Calculated properties

| crystal | case | theory | remark | result |
|---|---|---|---|---|
| clean copper (111) surface | reaction C2H3O2* → C2H3O* + O* at a full inhibitor layer of acetic acid (bound by AcOH → C2H3O2* + ½ H2; 6.7 per nm²), 1.48 nm² surface unit cell | transition-state theory on rev-vdW-DF2//r2SCAN+rVV10 | r2SCAN+rVV10 missed its lab check on layers' densities and losses; faster ways of decomposing weren't searched; the product can fall back, so it assumes a further step that takes 1 s; the products may lie far above their lowest places; with estimated vibrations | log10 of the site-normalized net reaction rate in s⁻¹ at 150 °C, with competing channels neglected -26.3; log10 of the site-normalized net reaction rate in s⁻¹ at 250 °C, with competing channels neglected -21.3; log10 of the site-normalized net reaction rate in s⁻¹ at 350 °C, with competing channels neglected -17.9; log10 of the site-normalized net reaction rate in s⁻¹ at 450 °C, with competing channels neglected -15.5 |
| H/Si(100)-(2×1) at one H per dimer atom | reaction Ru(acac)2(CO)2 → Ru(acac)(CO)2* + acac* (opening one of the surface's Si-Si bonds; Ru(acac)2(CO)2 = bis(acetylacetonato)dicarbonylruthenium), 2.36 nm² surface unit cell | HSE06-D3(BJ)//r2SCAN+rVV10 | r2SCAN+rVV10 missed its lab check on barriers; a higher saddle may lie on the way; a lower path may exist; the saddle may be that of another motion | activation energy from the adsorbed state 1.66 eV; E_TS − E(separated reactants) 0.95 eV; largest local barrier along the path, from an on-path minimum 1.74 eV |
| amorphous Al2O3 film surface with an areal OH density of 7.2/nm² | reaction [C8H19O3P]* + Mo(CO)6 → [C8H19O3P]Mo(CO)5* + CO at a full inhibitor layer of octylphosphonic acid (bound by OctPO3H2 → OctPO3H2*; 4.5 per nm²), at a gas pressure of 10 Pa, in a 1.11 nm² simulation cell | transition-state theory on r2SCAN+rVV10 | not checked against measurements; from a constrained structure, not a true saddle; one patch of a glass that a learned potential made; the final products' energy is unknown; the reference layer relaxed to a lower form; the slab has a lower form; with estimated vibrations | log10 of the site-normalized net reaction rate in s⁻¹ at 150 °C, with competing channels neglected -54.2; log10 of the site-normalized net reaction rate in s⁻¹ at 250 °C, with competing channels neglected -43.9; log10 of the site-normalized net reaction rate in s⁻¹ at 350 °C, with competing channels neglected -36.9 |
| clean ruthenium (0001) surface | tricarbonyl(trimethylenemethane)ruthenium adsorbed on a full inhibitor layer of butylamine (bound by BuNH2 → C4H10N* + ½ H2; 2.5 per nm²), at a gas pressure of 10 Pa, in a 1.57 nm² simulation cell | transition-state theory on rev-vdW-DF2//r2SCAN+rVV10 | not checked against measurements; it binds more strongly between the inhibitors; with estimated vibrations | common logarithm of the fraction of sites occupied by the intact molecule at equilibrium at 250 °C, disregarding reactions -9.4 |